According to RPBE, Zn transport along the Σ9 (221) symmetric [1-10]-tilt grain boundary in face-centered cubic Al (remark: the same calculation in r2SCAN missed its lab check) has a ΔE_sub of Zn relative to the most stable Zn state there of 0.00 eV, an E(Zn_Al + V_Al pair) − E(most stable Zn state there) of 0.40 eV and an E(Zn interstitial or interstitialcy) − E(most stable Zn state there) of 0.32 eV.